Calculated properties

| Crystal | Case | Theory | Remark | Result |
|---|---|---|---|---|
| interstitial H near the interface of nitrided SiO2 on 4H-SiC(11-20) | 3.8 Å into the amorphous SiO2 from interface 2, bonded to 1 N at charge +1, bonded to 1 Si at charge -1 | HSE06 | one site in one model; a metastable level; this method missed its lab check; includes rebonding | ΔQ = (Σ mi ΔR_i²)^½ between charge states 0 and -1 5.2 amu^½ Å |
| m-hafnium oxide | F–N complex (F_O–N_O), charge 0, on the O site with 3 Hf at 2.04 to 2.14 Å and the O site with 4 Hf at 2.14 to 2.25 Å | r2SCAN | - | avg. Bader charge (3 O sites, 3.1 Å from defect center) -1.30 e; Bader charge of one Hf atom 3.1 Å from the defect center 2.61 e; Bader charge of one O atom 3.3 Å from the defect center -1.35 e; Bader charge of one Hf atom 3.3 Å from the defect center 2.65 e; Bader charge of one O atom 3.5 Å from the defect center -1.30 e; Bader charge of one O atom 3.8 Å from the defect center -1.35 e |